Simulation summary

Formula; Symmetry; System; Theory; Remark; Surface energy γ [J m-2]
orthorhombic MgCdZnTe3; Imm2; (010) slab, 6.7 Å thick film; DFT (LDA); doubtful: it includes the strain energy of another functional's geometry; 0.45